DFT results

transition-state theory on rev-vdW-DF2//r²SCAN+rVV10 gives the reaction MoOF3* + H2 → MoHF3(OH)* on methylated amorphous SiO2 (a model of SiOCH), with 2.8 Si-CH3 and 1.4 OH per nm², carrying the product of O-H* + MoOF4 → O-MoOF3* + HF (1.45 nm² cell, gas at 10 Pa) (remark: not checked against measurements; one patch of a glass that a learned potential made; the adsorbed and transition states count from slightly different forms of the surface; the product can fall back, so it assumes a further step that takes 1 s; the reference surface relaxed to a lower form; the slab may have a lower form; with estimated vibrations) a log10 of the net rate per site in s⁻¹, ignoring competing reactions (150 °C) of -25.5, a log10 of the net rate per site in s⁻¹, ignoring competing reactions (250 °C) of -22.9, a log10 of the net rate per site in s⁻¹, ignoring competing reactions (350 °C) of -21.1 and a log10 of the net rate per site in s⁻¹, ignoring competing reactions (450 °C) of -19.8.